Calculated properties

## monoclinic Ho8Bi3O8Te [C2/m, No. 12]
r²SCAN results
remark: 4f moments left out
net moment: 0.00 μB/atom

## Pt3Ga3Si4 [Im-3m]
r²SCAN results
net moment: 0.00 μB/atom

## orthorhombic molybdenum disilicide (MoSi2) [Fddd, No. 70]
r²SCAN results
net moment: 0.00 μB/atom

## epsilon-tricopper antimonide
r²SCAN results
net moment: 0.00 μB/atom

## orthorhombic Ba3BN3 [Cmcm, No. 63]
r²SCAN results
net moment: 0.00 μB/atom

## monoclinic Cd2Te3O8 [C2/c, No. 15]
r²SCAN results
net moment: 0.00 μB/atom

## rhombohedral Ni2CoIr3S8 [R-3m, No. 166]
r²SCAN results
net moment: 0.00 μB/atom

## tetragonal Tl2PtSiS4 [I4/mcm, No. 140]
r2SCAN+rVV10 results
net moment: 0.00 μB/atom

## trigonal Al2Rh4O9 [P321, No. 150]
HSE06 results
net moment: 0.00 μB/atom

## hexagonal Li4Pd3Pt [P-6m2, No. 187]
r²SCAN results
net moment: 0.00 μB/atom

## orthorhombic GaSnNbO6 [Pna21, No. 33]
HSE06 results
net moment: 0.00 μB/atom

## trigonal Li2Zr7S9 [P3m1, No. 156]
PBEsol results
net moment: 0.00 μB/atom